DFT results

crystal	symmetry	case	method	remark	result
orthorhombic BN (boron nitride)	No. 42	2D slab, 5 layers	GLLB-SC	-	hole effective mass (harmonic mean over directions) 1.543 m₀
CsYHgS3	Cmcm	-	vdW-DF-cx	-	hole effective mass (harmonic mean over directions) 0.612 m₀
orthorhombic Sb$_2$Se$_3$ (antimony selenide)	No. 62	2D slab, 1 layer	PBE+D3(BJ)	doubtful	hole effective mass (harmonic mean over directions) 0.565 m₀
PbGeSi4N8	Pm	-	GFN1-xTB (tight binding)	doubtful	hole effective mass (harmonic mean over directions) 3.100 m₀
monoclinic ordered Sn$_{0.5}$Ge$_{0.5}$S$_{0.25}$Se$_{0.75}$	No. 6	2D slab, 1 layer	DFT (LDA)	-	hole effective mass (harmonic mean over directions) 0.259 m₀
ZnSn2O3	Cm	-	DFT (PBE)	-	hole effective mass (harmonic mean over directions) 1.112 m₀
rhombohedral Al$_2$CS	No. 160	-	DFT (LDA)	-	hole effective mass (harmonic mean over directions) 0.501 m₀
YCl3	C2/m	sheet, 2 layers	r2SCAN+D3(BJ)	doubtful	hole effective mass (harmonic mean over directions) 4.689 m₀
SnSiGe2O8	P2/m	-	DFT (PBE)	-	hole effective mass (harmonic mean over directions) 1.492 m₀; G$_{VRH}$ 120.4 GPa; Hill Young's modulus E$_H$ 302.8 GPa; highest Γ-point phonon frequency of the simulation cell 813.7 cm^-1; energy of mixing ΔE$_{mix}$ (reference states: SnSi$_3$O$_8$ and SnGe$_3$O$_8$, both in space group P2/m) 11.89 meV/atom
Ge2PBr	Pmn21	-	rev-vdW-DF2	-	hole effective mass (harmonic mean over directions) 0.421 m₀
Cd3ZnS2Te2	Cmm2	-	DFT (PBEsol)	-	hole effective mass (harmonic mean over directions) 0.177 m₀; G$_{VRH}$ 17.38 GPa; Hill Young's modulus E$_H$ 46.95 GPa; highest Γ-point phonon frequency of the simulation cell 258.8 cm^-1; isotropic Poisson ratio (VRH) 0.350; longitudinal sound velocity v$_l$ (polycrystalline) 3.726 km/s
rhombohedral LaBiScAlO$_6$	No. 146	-	DFT (PBE)	doubtful	hole effective mass (harmonic mean over directions) 4.746 m₀
monoclinic Y$_3$ScSi$_6$N$_8$O$_6$	No. 8	-	DFT (PBEsol)	-	hole effective mass (harmonic mean over directions) 1.496 m₀
monoclinic ordered Sn$_{0.5}$Ge$_{0.5}$Bi$_2$Te$_4$	No. 12	2D slab, 1 layer	PW91	-	hole effective mass (harmonic mean over directions) 0.605 m₀
monoclinic ordered LiAl$_{0.5}$In$_{0.5}$W$_2$O$_8$	No. 5	-	DFT (PBE)	doubtful	hole effective mass (harmonic mean over directions) 8.026 m₀
orthorhombic Hf$_3$Ge$_3$N$_4$O$_6$	No. 38	-	DFT (PBEsol)	doubtful	hole effective mass (harmonic mean over directions) 0.829 m₀
cubic Ca$_4$Cl$_5$F$_3$	No. 215	-	WC	doubtful	hole effective mass (harmonic mean over directions) 0.996 m₀
InGaAlN3	Cm	-	DFT (PBEsol)	doubtful	hole effective mass (harmonic mean over directions) 0.385 m₀
orthorhombic ordered Cs$_{1.5}$K$_{0.5}$PdCl$_4$	No. 69	-	DFT (PBEsol)	doubtful	hole effective mass (harmonic mean over directions) 4.098 m₀
trigonal Mg$_3$I$_5$Cl	No. 157	-	DFT (r2SCAN)	doubtful	hole effective mass (harmonic mean over directions) 0.707 m₀
monoclinic LaScTa2O8	No. 5	-	DFT (LDA)	doubtful	hole effective mass (harmonic mean over directions) 2.144 m₀
monoclinic MgSn$_2$O$_3$	No. 12	-	PBE+D3(BJ)	doubtful	hole effective mass (harmonic mean over directions) 0.621 m₀
Al4Sb3As	P-43m	-	WC	-	hole effective mass (harmonic mean over directions) 0.160 m₀
CsK3SeS5	Cm	-	DFT (PBEsol)	-	hole effective mass (harmonic mean over directions) 2.189 m₀; energy of mixing ΔE$_{mix}$ (reference states: CsK$_3$Se$_6$ and CsK$_3$S$_6$, both in space group Cm) -1.332 meV/atom
monoclinic ordered YSc$_{0.5}$In$_{0.5}$GaN$_3$	No. 8	-	DFT (r2SCAN)	-	hole effective mass (harmonic mean over directions) 0.624 m₀
LiSbTiSnO6	R3	-	DFT (PBE)	-	hole effective mass (harmonic mean over directions) 1.368 m₀; second-order elastic constant C$_{11}$ 158.0 GPa; second-order elastic constant C$_{12}$ 111.6 GPa; second-order elastic constant C$_{13}$ 43.62 GPa; second-order elastic constant C$_{33}$ 169.2 GPa; second-order elastic constant C$_{44}$ 36.04 GPa
3R-gallium selenide	-	2D slab, 2 layers	vdW-DF-cx	-	hole effective mass (harmonic mean over directions) 2.972 m₀
SnGe2O6	C2/c	-	DFT (r2SCAN)	-	hole effective mass (harmonic mean over directions) 2.858 m₀
orthorhombic ordered Ca$_{0.5}$Sr$_{0.5}$ZrO$_3$	No. 38	-	BLYP	doubtful	hole effective mass (harmonic mean over directions) 1.712 m₀
rhombohedral AlInO$_3$	No. 155	-	DFT (PBE)	doubtful	hole effective mass (harmonic mean over directions) 1.772 m₀
trigonal MgCd$_2$Zn$_3$O$_6$	No. 157	-	DFT (PBE)	-	hole effective mass (harmonic mean over directions) 0.437 m₀; G$_{VRH}$ 32.07 GPa; Hill Young's modulus E$_H$ 87.74 GPa; highest Γ-point phonon frequency of the simulation cell 545.6 cm^-1; energy of mixing ΔE$_{mix}$ (reference states: CdZnO$_2$ and MgZnO$_2$, both in space group P3m1) -6.663 meV/atom; isotropic Poisson ratio (VRH) 0.368
orthorhombic CaPbTi$_2$O$_6$	No. 25	-	LDA+U	doubtful	hole effective mass (harmonic mean over directions) 1.374 m₀